DFT results

At the optB88-vdW//rev-vdW-DF2 level, the reaction Ru(acac)3(g) + 3/4 (CH3)3CNH2(g) → Ru(s) + 57/8 C2H4(g) + 3 CO2(g) + 3/4 HCN(g) (acac: acetylacetonate) (remark: this method missed its lab check, putting depositions too far uphill) shows an electronic reaction energy of 6.07 eV, a reaction free energy with each gas at 1 bar (200 °C) of -1.45 eV, a reaction free energy with each gas at 1 bar (300 °C) of -2.86 eV and a reaction free energy with each gas at 1 bar (400 °C) of -4.26 eV.

At the RPBE//rev-vdW-DF2 level, the reaction Rh(acac)3(g) + 9 Zn(C2H5)2(g) → Rh(s) + 9 Zn(g) + 45/2 C2H4(g) + 6 CO(g) + 21/2 H2(g) (acac: acetylacetonate) (remark: this method missed its lab check, putting depositions too far uphill) shows an electronic reaction energy of 23.85 eV, a reaction free energy with each gas at 1 bar (200 °C) of -4.10 eV, a reaction free energy with each gas at 1 bar (300 °C) of -9.16 eV and a reaction free energy with each gas at 1 bar (400 °C) of -14.19 eV.

According to r²SCAN+rVV10//rev-vdW-DF2, the reaction 13/6 TaSi2(s) + Ta(CH3O)5(g) → 5/2 SiO2(s) + 11/6 SiC(s) + 19/6 TaC(s) + 15/2 H2(g) (remark: this method missed its lab check, putting depositions too far uphill) has an electronic reaction energy of -9.65 eV, a reaction free energy with each gas at 1 bar (200 °C) of -13.92 eV, a reaction free energy with each gas at 1 bar (300 °C) of -14.48 eV and a reaction free energy with each gas at 1 bar (400 °C) of -15.05 eV.

According to r²SCAN+rVV10//rev-vdW-DF2, the reaction 8 Al(CH3CH(CH2)CH3)3(g) + TaI5(g) → Al3Ta(s) + 5 Al(CH3CH(CH2)CH3)2I(g) + 14 CH3C(CH2)CH3(g) + 7 H2(g) (remark: this method missed its lab check, putting depositions too far uphill) has an electronic reaction energy of 7.29 eV, a reaction free energy with each gas at 1 bar (200 °C) of -6.88 eV, a reaction free energy with each gas at 1 bar (300 °C) of -9.42 eV and a reaction free energy with each gas at 1 bar (400 °C) of -11.96 eV.

According to optB88-vdW//rev-vdW-DF2, the reaction 3 MoO2Cl2(g) + 4 H2(g) → Mo(s) + 2 MoOCl3(g) + 4 H2O(g) (remark: this method missed its lab check, putting depositions too far uphill) has an electronic reaction energy of 1.01 eV, a reaction free energy with each gas at 1 bar (200 °C) of 1.80 eV, a reaction free energy with each gas at 1 bar (300 °C) of 1.82 eV and a reaction free energy with each gas at 1 bar (400 °C) of 1.85 eV.

According to optB88-vdW//rev-vdW-DF2, the reaction Ti(N(CH3)2)3Cp(g) + 2 SiH3CH3(g) → TiSi2(s) + 7/5 CpH(g) + 3 CH3NCH2(g) + 29/5 H2(g) (remark: this method missed its lab check, putting depositions too far uphill) has an electronic reaction energy of 6.29 eV, a reaction free energy with each gas at 1 bar (200 °C) of 0.97 eV, a reaction free energy with each gas at 1 bar (300 °C) of 0.05 eV and a reaction free energy with each gas at 1 bar (400 °C) of -0.87 eV.

According to rev-vdW-DF2, the reaction Ni(CH2CHCH2)Cp(g) + 2 SiH4(g) → NiSi2(s) + 8/5 CpH(g) + 21/5 H2(g) (remark: this method missed its lab check, putting depositions too far uphill) has an electronic reaction energy of -1.65 eV, a reaction free energy with each gas at 1 bar (200 °C) of -3.26 eV, a reaction free energy with each gas at 1 bar (300 °C) of -3.56 eV and a reaction free energy with each gas at 1 bar (400 °C) of -3.87 eV.

According to RPBE//rev-vdW-DF2, the reaction NiCp(NO)(g) + 4 SiHCl3(g) + 4 H2(g) → NiSi(s) + CpH(g) + 3 SiCl2(g) + 6 HCl(g) + NH3(g) + H2O(g) (remark: this method missed its lab check, putting depositions too far uphill) has an electronic reaction energy of 4.28 eV, a reaction free energy with each gas at 1 bar (200 °C) of 2.03 eV, a reaction free energy with each gas at 1 bar (300 °C) of 1.50 eV and a reaction free energy with each gas at 1 bar (400 °C) of 0.98 eV.

At the RPBE//rev-vdW-DF2 level, the reaction 6 Al(N(CH3)2)3(g) + TiCpCl3(g) → Al3Ti(s) + 3 AlCl(g) + 18 CH3NCH2(g) + 5/2 C2H2(g) + 9 H2(g) (remark: this method missed its lab check, putting depositions too far uphill) shows an electronic reaction energy of 29.70 eV, a reaction free energy with each gas at 1 bar (200 °C) of 7.59 eV, a reaction free energy with each gas at 1 bar (300 °C) of 3.72 eV and a reaction free energy with each gas at 1 bar (400 °C) of -0.17 eV.

According to rev-vdW-DF2, the reaction 3 Al3Ti(s) + Ti(N(CH3)2)2Cl2(g) → 2 AlN(s) + 4 TiC(s) + 19/3 Al(s) + 1/3 [AlCl3]2(g) + 6 H2(g) (remark: this method missed its lab check, putting depositions too far uphill) has an electronic reaction energy of -5.68 eV, a reaction free energy with each gas at 1 bar (200 °C) of -9.65 eV, a reaction free energy with each gas at 1 bar (300 °C) of -10.19 eV and a reaction free energy with each gas at 1 bar (400 °C) of -10.75 eV.

At the rev-vdW-DF2 level, the reaction Ir(C2H4)2Cp(g) + 125/12 O2(g) → Ir(s) + 9 CO2(g) + 11/3 H2(g) + 17/6 H2O(g) (remark: this method missed its lab check, putting depositions too far uphill) shows an electronic reaction energy of -43.47 eV, a reaction free energy with each gas at 1 bar (200 °C) of -45.93 eV, a reaction free energy with each gas at 1 bar (300 °C) of -46.38 eV and a reaction free energy with each gas at 1 bar (400 °C) of -46.84 eV.

At the optB88-vdW//rev-vdW-DF2 level, the reaction TiBr4(g) + 9/2 SiH2Cl2(g) → TiSi(s) + 3 SiHCl3(g) + 1/2 SiBr2(g) + 3/2 H2(g) + 3 HBr(g) (remark: this method missed its lab check, putting depositions too far uphill) shows an electronic reaction energy of 3.35 eV, a reaction free energy with each gas at 1 bar (200 °C) of 1.93 eV, a reaction free energy with each gas at 1 bar (300 °C) of 1.67 eV and a reaction free energy with each gas at 1 bar (400 °C) of 1.41 eV.

According to rev-vdW-DF2, the reaction Ru(C6H6)(chd)(g) + Al(CH3)3(g) + 3/14 H2(g) → RuAl(s) + chd(g) + 8/7 C6H6(g) + 15/7 CH4(g) (chd: 1,3-cyclohexadiene) (remark: this method missed its lab check, putting depositions too far uphill) has an electronic reaction energy of -3.21 eV, a reaction free energy with each gas at 1 bar (200 °C) of -4.21 eV, a reaction free energy with each gas at 1 bar (300 °C) of -4.43 eV and a reaction free energy with each gas at 1 bar (400 °C) of -4.63 eV.

According to RPBE//rev-vdW-DF2, the reaction Co(CO)3(NO)(g) + 2 SiH3CH3(g) → CoSi2(s) + 3 CO(g) + 2 H2(g) + NO(g) + 2 CH4(g) (remark: this method missed its lab check, putting depositions too far uphill) has an electronic reaction energy of 1.62 eV, a reaction free energy with each gas at 1 bar (200 °C) of -1.40 eV, a reaction free energy with each gas at 1 bar (300 °C) of -1.99 eV and a reaction free energy with each gas at 1 bar (400 °C) of -2.58 eV.

At the r²SCAN+rVV10//rev-vdW-DF2 level, the reaction RhH(PF3)4(g) + Al(N(CH3)2)3(g) → RhAl(s) + 4 PF3(g) + 3 CH3NCH2(g) + 2 H2(g) (remark: this method missed its lab check, putting depositions too far uphill) shows an electronic reaction energy of 5.22 eV, a reaction free energy with each gas at 1 bar (200 °C) of -0.61 eV, a reaction free energy with each gas at 1 bar (300 °C) of -1.66 eV and a reaction free energy with each gas at 1 bar (400 °C) of -2.70 eV.

At the rev-vdW-DF2 level, the reaction 3/4 Mo3Si(s) + MoI4(g) → 1/4 Mo5Si3(s) + 2 MoI2(s) (remark: this method missed its lab check, putting depositions too far uphill) shows an electronic reaction energy of -2.58 eV, a reaction free energy with each gas at 1 bar (200 °C) of -1.39 eV, a reaction free energy with each gas at 1 bar (300 °C) of -1.16 eV and a reaction free energy with each gas at 1 bar (400 °C) of -0.93 eV.